compound, case, functional, dNN(Nb–P) at q = +2 [Å], "Nb displacement from the ideal lattice site, charge state +2 [Å]", dNN(Nb–P) at q = +1 [Å], "Nb displacement from the ideal lattice site, charge state +1 [Å]", dNN(Nb–P) at q = 0 [Å], "Nb displacement from the ideal lattice site, charge state 0 [Å]"
In1 P1, niobium on the indium site (NbIn), r²SCAN+rVV10, 2.41, 0.06, 2.45, 0.06, 2.47, 0.05